DFT results

We ran PBEsol on S diffusion along the Σ5 (310)[001] symmetric tilt grain boundary in fcc Rh (remark: the same calculation in r2SCAN missed its lab check) and found that its excess energy of S on a substitutional site over the most favorable S configuration there is 0.45 eV, its E(S_Rh + V_Rh pair) − E(most stable S state there) is 1.16 eV and its S interstitial(cy) energy relative to the S ground-state configuration there is 0.00 eV.